DFT results

r2SCAN with HSE06 band edges gives Y on the Rb site in rhombohedral RbYO$_2$ (R$\bar{3}$m) (at the chemical potential limit most favorable to the defect) (remark: further charges may be stable) a formation energy with Fermi level in mid gap of 0.75 eV.

r2SCAN+rVV10 with HSE06 band edges gives the Na vacancy in monoclinic Na$_3$SiSe$_4$ (P2$_1$/c) (Wyckoff position 4e (0.43, 0.61, 0.48), at the chemical potential limit most favorable to the defect) (remark: further charges may be stable) a formation energy with Fermi level in mid gap of 0.52 eV.

r2SCAN with HSE06 band edges predicts that F on O's site in bixbyite In2O3 (Ia-3) (in the growth that favours it most) (remark: Its formation energy is below zero at every Fermi level, so either the crystal takes up this defect in bulk, or a competing phase that would limit it isn't listed) has a formation energy with Fermi level in mid gap of -1.54 eV.

r2SCAN with HSE06 band edges gives Sb on the As site in cubic Ga$_8$SbAs$_7$ (F$\bar{4}$3m) (4b site (0.5, 0.5, 0.5), under growth conditions most favorable to the defect) a formation energy with Fermi level in mid gap of 0.13 eV.

r2SCAN with HSE06 band edges gives In on the Sc site in trigonal Sc$_2$In$_4$O$_9$ (P$\bar{3}$c1) (at the chemical potential limit most favorable to the defect) a formation energy with Fermi level in mid gap of -0.07 eV.

r2SCAN with HSE06 band edges predicts that the F vacancy in hexagonal Bi(BF$_4$)$_3$ (P6$_3$/m) (lattice site 6h, frac. coords 0.02 0.47 0.25, in the growth limit where the defect forms most readily) (remark: further charges may be stable) has a formation energy with Fermi level in mid gap of -0.14 eV.

r2SCAN with HSE06 band edges predicts that a S vacancy defect (v_S) in WCoLa3O6S3 (P6_3/m, no. 176) (in the growth limit that most favours this defect) (remark: further charges may be stable) has a formation energy with Fermi level in mid gap of 0.47 eV.

r2SCAN+rVV10 with HSE06 band edges gives a Hf substitutional on Zr in hexagonal ZrS$_2$ (P6$_3$mc) (at the chemical potential limit most favorable to the defect) a formation energy with Fermi level in mid gap of 0.00 eV.